InGaAs2 (I-42d)
functional: DFT (r2SCAN)
electron-phonon contribution to the band gap temperature coefficient at 300 K (fixed lattice): -0.19 meV/K
zero-point vibrational correction to the bandgap without lattice expansion: -26 meV
electron-phonon renormalization of the band gap at 300 K (fixed lattice): -68 meV

In3GaP4 (P-43m, No. 215)
functional: DFT (r2SCAN)
rate of change of band-gap energy with temperature at 300 K: -0.34 meV/K
zero-point renormalization of the band gap: -75 meV
band gap renormalization at 300 K: -141 meV
thermal shift of the energy gap on going from 0 to 300 K: -66 meV
average ion-clamped dielectric constant: 9.70

GaAl3Sb4 (P-43m, No. 215)
functional: DFT (r2SCAN)
rate of change of band-gap energy with temperature at 300 K: -0.29 meV/K
zero-point renormalization of the band gap: -45 meV
band gap renormalization at 300 K: -108 meV
thermal shift of the energy gap on going from 0 to 300 K: -63 meV
average ion-clamped dielectric constant: 11.20

BaGa2Se4 (Cccm, No. 66)
functional: DFT (r2SCAN)
electron-phonon contribution to the band gap temperature coefficient at 300 K (fixed lattice): -0.54 meV/K
zero-point vibrational correction to the bandgap without lattice expansion: -101 meV
electron-phonon renormalization of the band gap at 300 K (fixed lattice): -216 meV

Cd3ZnTe4 (I-42m, No. 121)
functional: DFT (r2SCAN)
implicit (volume expansion) part of the temperature derivative of the energy gap at 300 K: -0.08 meV/K
zero-point lattice expansion (ZPLE) contribution to the band gap ZPR: -12 meV
implicit (lattice dilation) shift of Eg at 300 K from its static-lattice value: -28 meV

mullite-type Bi2Al4O9
functional: DFT (r2SCAN)
electron-phonon contribution to the band gap temperature coefficient at 300 K (fixed lattice): -0.57 meV/K
zero-point vibrational correction to the bandgap without lattice expansion: -412 meV
electron-phonon renormalization of the band gap at 300 K (fixed lattice): -506 meV

Al6Ge5 (R-3c, No. 167)
functional: DFT (r2SCAN)
electron-phonon contribution to the band gap temperature coefficient at 300 K (fixed lattice): -0.42 meV/K
zero-point vibrational correction to the bandgap without lattice expansion: -57 meV
electron-phonon renormalization of the band gap at 300 K (fixed lattice): -150 meV

α-quartz SiO2 (P3221, No. 154)
functional: DFT (r2SCAN)
electron-phonon contribution to the band gap temperature coefficient at 300 K (fixed lattice): -0.74 meV/K
zero-point vibrational correction to the bandgap without lattice expansion: -714 meV
electron-phonon renormalization of the band gap at 300 K (fixed lattice): -836 meV

Sc6WO12 (R-3, No. 148)
functional: DFT (r2SCAN)
rate of change of band-gap energy with temperature at 300 K: -0.72 meV/K
zero-point renormalization of the band gap: -777 meV
band gap renormalization at 300 K: -890 meV
thermal shift of the energy gap on going from 0 to 300 K: -113 meV
average ion-clamped dielectric constant: 4.80

α-ZnP2
functional: DFT (r2SCAN)
electron-phonon contribution to the band gap temperature coefficient at 300 K (fixed lattice): -0.37 meV/K
zero-point vibrational correction to the bandgap without lattice expansion: -87 meV
electron-phonon renormalization of the band gap at 300 K (fixed lattice): -155 meV

Hg3BeTe4 (I-42m, No. 121)
functional: DFT (r2SCAN)
rate of change of band-gap energy with temperature at 300 K: 0.18 meV/K
zero-point renormalization of the band gap: -29 meV
band gap renormalization at 300 K: 34 meV
thermal shift of the energy gap on going from 0 to 300 K: 63 meV
average ion-clamped dielectric constant: 11.60

BaSr2PbF8 (I4/mmm, No. 139)
functional: DFT (r2SCAN)
implicit (volume expansion) part of the temperature derivative of the energy gap at 300 K: 0.00 meV/K
zero-point lattice expansion (ZPLE) contribution to the band gap ZPR: 4 meV
implicit (lattice dilation) shift of Eg at 300 K from its static-lattice value: 5 meV

alpha-PbO2-type MgF2
functional: DFT (r2SCAN)
rate of change of band-gap energy with temperature at 300 K: -1.64 meV/K
zero-point renormalization of the band gap: -1052 meV
band gap renormalization at 300 K: -1295 meV
thermal shift of the energy gap on going from 0 to 300 K: -243 meV
average ion-clamped dielectric constant: 2.00
lab value: MgF2 (rutile, P42/mnm): electronic permittivity = 1.91

GaAlO3 (R32, No. 155)
functional: DFT (r2SCAN)
rate of change of band-gap energy with temperature at 300 K: -0.81 meV/K
zero-point renormalization of the band gap: -668 meV
band gap renormalization at 300 K: -780 meV
thermal shift of the energy gap on going from 0 to 300 K: -112 meV
average ion-clamped dielectric constant: 3.50

Ba2(BO3)I (P-3m1, No. 164)
functional: DFT (r2SCAN)
implicit (volume expansion) part of the temperature derivative of the energy gap at 300 K: -0.05 meV/K
zero-point lattice expansion (ZPLE) contribution to the band gap ZPR: -6 meV
implicit (lattice dilation) shift of Eg at 300 K from its static-lattice value: -18 meV

orthorhombic perovskite CaZrO3
functional: DFT (r2SCAN)
electron-phonon contribution to the band gap temperature coefficient at 300 K (fixed lattice): -0.51 meV/K
zero-point vibrational correction to the bandgap without lattice expansion: -489 meV
electron-phonon renormalization of the band gap at 300 K (fixed lattice): -560 meV

SiC (P3m1, No. 156)
functional: DFT (r2SCAN)
implicit (volume expansion) part of the temperature derivative of the energy gap at 300 K: 0.00 meV/K
zero-point lattice expansion (ZPLE) contribution to the band gap ZPR: 0.00 meV
implicit (lattice dilation) shift of Eg at 300 K from its static-lattice value: -1 meV

Cu2CdSiS4 (Pmn21)
functional: DFT (r2SCAN)
rate of change of band-gap energy with temperature at 300 K: -0.37 meV/K
zero-point renormalization of the band gap: -105 meV
band gap renormalization at 300 K: -171 meV
thermal shift of the energy gap on going from 0 to 300 K: -66 meV
average ion-clamped dielectric constant: 6.70

Mg3CdTe4 (P-43m, No. 215)
functional: DFT (r2SCAN)
electron-phonon contribution to the band gap temperature coefficient at 300 K (fixed lattice): -0.63 meV/K
zero-point vibrational correction to the bandgap without lattice expansion: -84 meV
electron-phonon renormalization of the band gap at 300 K (fixed lattice): -231 meV

thortveitite-type In2Si2O7
functional: DFT (r2SCAN)
rate of change of band-gap energy with temperature at 300 K: -1.11 meV/K
zero-point renormalization of the band gap: -698 meV
band gap renormalization at 300 K: -887 meV
thermal shift of the energy gap on going from 0 to 300 K: -189 meV
average ion-clamped dielectric constant: 3.20

Cd4Te3Se (P-43m, No. 215)
functional: DFT (r2SCAN)
implicit (volume expansion) part of the temperature derivative of the energy gap at 300 K: -0.04 meV/K
zero-point lattice expansion (ZPLE) contribution to the band gap ZPR: -8 meV
implicit (lattice dilation) shift of Eg at 300 K from its static-lattice value: -14 meV

CaTaO2N (Pmc21)
functional: DFT (r2SCAN)
implicit (volume expansion) part of the temperature derivative of the energy gap at 300 K: 0.07 meV/K
zero-point lattice expansion (ZPLE) contribution to the band gap ZPR: 18 meV
implicit (lattice dilation) shift of Eg at 300 K from its static-lattice value: 30 meV

α-TeO2 (P41212)
functional: DFT (r2SCAN)
electron-phonon contribution to the band gap temperature coefficient at 300 K (fixed lattice): -0.81 meV/K
zero-point vibrational correction to the bandgap without lattice expansion: -413 meV
electron-phonon renormalization of the band gap at 300 K (fixed lattice): -567 meV

ScAl3N4 (Cm, No. 8)
functional: DFT (r2SCAN)
implicit (volume expansion) part of the temperature derivative of the energy gap at 300 K: -0.05 meV/K
zero-point lattice expansion (ZPLE) contribution to the band gap ZPR: -45 meV
implicit (lattice dilation) shift of Eg at 300 K from its static-lattice value: -50 meV

AgAsS2 (R-3)
functional: DFT (r2SCAN)
implicit (volume expansion) part of the temperature derivative of the energy gap at 300 K: 0.14 meV/K
zero-point lattice expansion (ZPLE) contribution to the band gap ZPR: 17 meV
implicit (lattice dilation) shift of Eg at 300 K from its static-lattice value: 51 meV

CuAl3As2Se2 (P-4m2)
functional: DFT (r2SCAN)
electron-phonon contribution to the band gap temperature coefficient at 300 K (fixed lattice): -0.27 meV/K
zero-point vibrational correction to the bandgap without lattice expansion: -68 meV
electron-phonon renormalization of the band gap at 300 K (fixed lattice): -118 meV

ilmenite-type ZnSnO3 (R-3)
functional: DFT (r2SCAN)
rate of change of band-gap energy with temperature at 300 K: -0.72 meV/K
zero-point renormalization of the band gap: -422 meV
band gap renormalization at 300 K: -539 meV
thermal shift of the energy gap on going from 0 to 300 K: -117 meV
average ion-clamped dielectric constant: 4.30

Zn2PN3 (Cmc21)
functional: DFT (r2SCAN)
implicit (volume expansion) part of the temperature derivative of the energy gap at 300 K: -0.10 meV/K
zero-point lattice expansion (ZPLE) contribution to the band gap ZPR: -58 meV
implicit (lattice dilation) shift of Eg at 300 K from its static-lattice value: -73 meV

SrZn2As2 (P-3m1, No. 164)
functional: DFT (r2SCAN)
electron-phonon contribution to the band gap temperature coefficient at 300 K (fixed lattice): -0.08 meV/K
zero-point vibrational correction to the bandgap without lattice expansion: -36 meV
electron-phonon renormalization of the band gap at 300 K (fixed lattice): -51 meV

CuInGa4Se8 (P-42m, No. 111)
functional: DFT (r2SCAN)
electron-phonon contribution to the band gap temperature coefficient at 300 K (fixed lattice): -0.44 meV/K
zero-point vibrational correction to the bandgap without lattice expansion: -68 meV
electron-phonon renormalization of the band gap at 300 K (fixed lattice): -168 meV

SrGa2Se4 (Cccm)
functional: DFT (r2SCAN)
implicit (volume expansion) part of the temperature derivative of the energy gap at 300 K: 0.06 meV/K
zero-point lattice expansion (ZPLE) contribution to the band gap ZPR: 4 meV
implicit (lattice dilation) shift of Eg at 300 K from its static-lattice value: 18 meV

Y3ScO6 (R-3, No. 148)
functional: DFT (r2SCAN)
electron-phonon contribution to the band gap temperature coefficient at 300 K (fixed lattice): -0.79 meV/K
zero-point vibrational correction to the bandgap without lattice expansion: -531 meV
electron-phonon renormalization of the band gap at 300 K (fixed lattice): -654 meV